Simulation summary

Crystal & Case & Theory & Remark & Result \\
\hline
gaseous Cr(OHCH2O)(OH)Cl2 & - & ωB97M-V//ωB97X-D3(BJ) & - & ground-state spin multiplicity 3 \\
bare Ge(100), with buckled dimers (p(2×2)) & reaction AlCl3 → AlCl2* + Cl* (dissociative adsorption), 1.28 nm² cell & RPBE//r2SCAN+rVV10 & not checked against measurements & adsorption energy before reaction (negative if bound) -0.85 eV; reaction energy (from the separated reactants to the product) -0.30 eV; reaction energy (from the separated reactants to the product, at the best site found) -0.42 eV \\
clean Re(0001) & ordered monolayer of the amine C18H39N (R-NH2 → RNH2*, R = octadecyl) & BEEF-vdW on rev-vdW-DF2 geometries & not checked against measurements; a small difference, which magnifies errors & reaction energy per added molecule (on going from 3.81 to 4.36 per nm², negative if favourable) -0.6 eV; reaction energy per added molecule (on going from 4.36 to 5.08 per nm², negative if favourable) 0.5 eV \\
the second intermediate in the aqueous cleavage of the Si-N bond of Si(NHSiH3)2(NH2)-NHSiH3 (a cluster model of silicon nitride) by water (helped by NH3) & 3 further explicit waters, etchant at 1 mol/L, associative path; at this point: adduct & B3LYP-D4/C-PCM & - & Si-N distance (bond to the leaving group) 1.765 Å; Si-O distance (new bond) 1.749 Å; angle between the new bond and the bond to the leaving group 94 degrees \\
N ingress at the Al-terminated (110) face of Al$_{3}$Ti & 1.4 N atoms/nm², from its most stable site on the surface to that up to 2.15 Å deep & r2SCAN+rVV10 + harmonic transition-state theory on rescaled rev-vdW-DF2 geometries and vibrations & not checked against measurements & log10 of the rate constant in s⁻¹ (200 °C) 1.5; log10 of the rate constant in s⁻¹ (300 °C) 3.6; log10 of the rate constant in s⁻¹ (400 °C) 5.0 \\
clean Ta(110) & N atom (in H3NSi3; bonded to 3 Si, and to 2 Ta of the surface) of reacted trisilylamine (split into H3NSi3 (on Ta) and 6 × H (on Ta)), coverage 0.81 per nm² & RPBE ΔSCF on r2SCAN+rVV10 geometries & not checked against measurements; other products may be lower & core-level N 1s binding-energy shift (relative to N bonded to 3 Si in gaseous SiH3(NSi2H6), after adding the adsorbate-free surface's work function) -1.27 eV \\
amorphous mixed oxide of indium, gallium and zinc in the atomic proportions 1:3:6 & O atom (bonded to 2 Ga and 1 Zn; 1.95 Å from the defect) at an O vacancy holding two H (charge +2; as one H on metal and a hydroxyl; the missing O was bonded to 2 Ga and 1 Zn; nearest metals Ga at 1.8 Å, Ga at 1.9 Å, Zn at 2.6 Å, Zn at 3.2 Å and Ga at 3.4 Å) & LAK on r2SCAN geometries & such values missed their lab check; a learned potential made the glass & quadrupole coupling C_Q of ¹⁷O 3.26 MHz \\
α-cristobalite SiO2(101) with 4.9 single silanols per nm² & band of the Si-O stretch of OH bonded to Si (mixed with the bend of OH bonded to Si; motion of the slab's own bonds; 5 modes per cell) at the reacting site before the step O-SiMe3* + SiCl4 → O-SiCl3* + SiMe3Cl (earlier: SiMe3(NMe2) binds at O-H and loses NMe2 as HNMe2), 1.6 nm² cell & r2SCAN+rVV10 & such values missed their lab check in r2SCAN+rVV10 & harmonic wavenumber of the band's lowest mode 894 cm-1; harmonic wavenumber of the band's highest mode 976 cm-1 \\